compound  symmetry  system  theory  energy to create one oxygen vacancy on a crystal facet [eV]
Li2NiTiO4  P2/m  -  r2SCAN+U  5.09
YMnW$_{2}$O$_{8}$  Pc  element: O  r2SCAN+U  4.99
ZnRh$_{2}$O$_{4}$ spinel  -  element: O, face: (1 0 0)  r2SCAN  1.78
Rb2Tl2V2O7  P-3m1  -  r2SCAN+U  4.84